- diamond(111) that is otherwise H-covered, reaction BH2* → BH* + H* (decomposition of an adsorbed fragment; the group's H moves to a surface C atom that is two bonds from its site) at two neighbouring top atoms (C-BH2 and bare C), 0.88 nm² surface cell: r2SCAN+rVV10 length of the new H-C bond in the product 1.11 Å